Calculated properties

r2SCAN meta-GGA predicts that a (111)-oriented slab of iron (Fe) (≈7-Å-thick layer) has a work function φ of 3.65 eV.
DFT (PBEsol) predicts that SnGeSi6 (Cm) has a transverse acoustic velocity vT in polycrystalline form of 3.930 km s⁻¹ and a Debye temperature (elastic) of 463.9 K.
WC predicts that B1 silicon carbide (remark: doubtful) has a N(E) within ~0.4 eV of EF of 0.137 states/eV per atom.
DFT (PBE) gives the In2CO (11-20) surface (P3m1, trigonal) (3.7-Å-thick slab) a calculated electronic band gap of 0.36 eV.
DFT-LDA gives a sheet of W2HfMoS4Se4 (Pm) (1 layer) a work function φ of 5.89 eV.
MACE-MPA-0 (machine-learned potential) predicts that the (11-20) surface of Hf2Zr2CN3 (P-3m1) (4.7 Å film) has a surface energy per unit area of 2.49 J/m2.
DFT (PBE) gives α-cesium chloride an aggregate compressional wave velocity VP of 2.596 km s⁻¹, a transverse acoustic velocity vT in polycrystalline form of 1.456 km s⁻¹ and a Debye temperature (elastic) of 143.8 K. In experiments on it, the longitudinal speed of sound is 2.839 km/s (CsCl structure, polycrystal, derived from elastic constants and density, VRH average), the transverse speed of sound is 1.586 km/s (CsCl type, 298 K, Hill average from single-crystal constants, ultrasonic pulse) and the Debye temperature is 166 K.
DFT (PBE) gives In substituting for Zn (InZn) in CaZn2Sb2 (P-3m1, trigonal) (1 of 12 replaced) a N(E) within ~0.4 eV of EF of 0.135 states/eV per atom.
DFT (PBEsol) gives the PtPdGe2 (010) surface (P21/m, monoclinic) (7.3-Å-thick slab) a calculated electronic band gap of 0.00 eV.
DFT-LDA predicts that the In2ScAlAs4 (11-20) surface (P3m1, trigonal) (6.3-Å-thick slab) (remark: doubtful: it includes the strain energy of another functional's geometry) has a surface energy per unit area of 0.72 J/m2.
HSE06 hybrid DFT predicts that BaSrZrMnO6 (Pmmm, orthorhombic) (remark: not the ground state) has a net spin moment of 0.30 Bohr magnetons per atom.
revPBE+D3(BJ) gives orthorhombic magnesium silicon nitride (Pna21, orthorhombic) a calculated electronic band gap of 4.24 eV. Experiment gives it a band gap of 5.6 eV (X-ray emission and absorption).